Calculated properties

formula; symmetry; case; functional; atomic volume [Å3/atom]
PbZnTe2; I4/mcm; at 4 GPa; LDA; 24.9